{"formula": "RbKNaSb (rubidium potassium sodium antimonide)", "sg": "P6_3mc", "xc": "PET-OMAD-S (machine-learned potential)", "volume [Å³/atom]": 38}
{"formula": "Sr3PbO4", "sg": "Amm2", "xc": "rVV10", "hole mass (harmonic mean over directions) [m_e]": 0.218, "highest zone-centre vibration of the computed cell [cm⁻¹]": 281.2}